First-principles data

crystal, symmetry, system, method, CQ(²⁵Mg) [MHz], electric field gradient asymmetry parameter, net spin within the atom's Voronoi cell [electrons], atomic s spin population ρs (PAW sphere) [electrons], spin-up minus spin-down p occupation in the atom's PAW sphere [electrons], Nd↑ − Nd↓ in the atom's PAW sphere [electrons]
MgO (magnesium oxide), "Fm-3m, #225", "complex of sodium incorporated on the magnesium sublattice and nitrogen incorporated on the oxygen sublattice, charge +3, spin 1/2, about C1 symmetry, nucleus: Mg with 5 O at 1.87 to 2.47 Å and 1 N at 1.96 Å, 1.96 Å from the atom with the most spin", DFT-HSE06, 13.7, 0.08, 0.022, 0.003, 0.005, 0.006